Pd3Cu13 (Amm2), neutral palladium-on-copper antisite defect (site 6 of 7), palladium-rich, 32 atoms/cell
functional: SevenNet-0 (machine-learned potential)
defect formation energy: -0.23 eV

Au7Sb3 (C2/m)
functional: r2SCAN-L
remark: doubtful: it includes the strain energy of another functional's geometry
formation energy from the elements: 0.10 eV per atom